Calculated properties

When Cd2Sc2O5 [C2/m] is calculated with DFT-r2SCAN, the E_f is -2.63 eV atom⁻¹. When HfZr2 [P63/mmc] is calculated with DFT-r2SCAN, the E_f is 0.01 eV atom⁻¹. When AuScO [P4/nmm] is calculated with DFT-r2SCAN, the E_f is -2.31 eV atom⁻¹. We ran DFT-r2SCAN on V3PdAu2 [C2/m] and found that its E_f is -0.11 eV atom⁻¹.